First-principles data

Within PBEsol, NaCs2AsBr2Cl4 (I4/mmm) is found to have a cell volume per atom of 30.0 Å³ per atom.